Simulation summary

According to PBE, Zn2MgO3 (Cm) (under uniaxial strain of -1% in the [010] direction) has a longest Zn–X distance (X = first-shell neighbor) of 2.020 Å and a strain averaged over the two transverse directions of 0.346 %.

According to PBE+D3(BJ), CdCsF2I (Pmmm) has an average volume per atom of 27.3 A^3/atom.

According to PET-MAD-S 1.6 (machine-learned potential), CSn2N4 (Pm) has an average volume per atom of 12.7 A^3/atom.

At the r2SCAN level, Zn3SeTe2 (P3m1) shows an average volume per atom of 26.6 A^3/atom.

At the SevenNet-0 (machine-learned potential) level, CuBr (P63/mmc) shows a total-energy difference E − E_Pa-3 of -31.73 meV/atom.

According to SevenNet-l3i5 (machine-learned potential), Zn2Mg5O7 (R-3m) (under uniaxial strain of +3% in the [11-20] direction) has an average volume per atom of 9.9 A^3/atom.

According to PBE, a sheet of CuGaBr4 (+4% biaxial strain in its plane) has an E_strain of 16.16 meV/atom and a mean in-plane 2D stress (positive = tensile) of 1.420 N/m.

At the r2SCAN level, Ac2ZnSn (Fm-3m) (+1% biaxial strain in the (001) plane) shows an average volume per atom of 32.7 A^3/atom.

According to CHGNet 0.3.0 (machine-learned potential), LiAg3S2 (Ibam) (under uniaxial strain of +1.5% in the [100] direction) (remark: doubtful: it relaxed to a cell whose proportions differ from the given one's by over 8%) has an E_strain of 0.049 meV/atom and an axial stress under uniaxial loading (tensile positive) of 0.056 GPa.

According to SevenNet-l3i5 (machine-learned potential), Cu7InO4 (P2/m) has a bulk modulus B of 64 GPa.

At the SevenNet-l3i5 (machine-learned potential) level, MnHfBa2O6 (P4/mmm) (remark: not the ground state) shows a bulk modulus B of 150 GPa.

At the LDA level, TiZnI6 (R-3) shows a conduction-band effective mass of 1.05 m_e.

At the PBEsol level, GaInSe3 (P63/mmc) (remark: without LO-TO splitting) shows a highest optical phonon frequency at Γ of 259 cm⁻¹.

According to PBE, NiCoSi4 (C2/m) (under uniaxial strain of +1.5% in the [001] direction) has a cell length a of 12.60 Å, a lattice parameter b of 3.788 Å, a c lattice constant of 6.709 Å, a mass density of 4.842 g cm⁻³, a mean nearest-neighbour (NN) spacing of 2.324 Å and a shortest Si–neighbor distance in the first coordination shell of 2.316 Å.

At the SevenNet-0 (machine-learned potential) level, ZnMgGe2O6 (R3) shows a bulk modulus B of 164 GPa.

According to RPBE, Sb2Sn2O7 (Fd-3m) (remark: doubtful: it includes the strain energy of another functional's geometry) has a heat of formation of -1.17 eV/atom.